First-principles data

| Compound | Case | Method | Remark | Energy change from the stoichiometric interface (relative to O2 at 0 K, uncorrected) [eV per O added] |
|---|---|---|---|---|
| a shorted capacitor of polar (Pca21) Hf0.5Zr0.5O2 (111) between Ru(0001) electrodes | 6 cation planes thick, ordered alloy, hcp Ru strained to fit the film, abrupt single-domain model, polarization counted from cubic fluorite, with 1/2 O added for each outermost cation at its top interface, polarized away from the top interface | RPBE on r2SCAN+rVV10 geometries | not checked against measurements; includes any change in the interface's reconstruction | -1.90 |
| a shorted capacitor of polar (Pca21) Hf0.5Zr0.5O2 (001) between Mo(110) electrodes | 8 cation planes thick, ordered alloy, bcc Mo strained to fit the film, abrupt single-domain model, polarization counted from cubic fluorite, with 1 O added for each outermost cation at its top interface, polarized away from the top interface | RPBE on r2SCAN+rVV10 geometries | not checked against measurements; includes any change in the interface's reconstruction | -3.20 |